Computed values

| formula | symmetry | method | remark | result |
|---|---|---|---|---|
| tetragonal Cs3RbS2 | P-4m2, #115 | PET-OMat-S (machine-learned potential) | - | mean atomic volume 45 Å³/atom |
| TiSi2C3 | P3m1 | TASK | doubtful | conduction-band effective mass 1.08 m₀ |
| GaAlS3 | Cc | r2SCAN | - | Debye temperature ΘD from the average sound velocity 350.9 K |
| cubic HfRuCoZn | F-43m, #216 | PBEsol | - | incompressibility 193 GPa |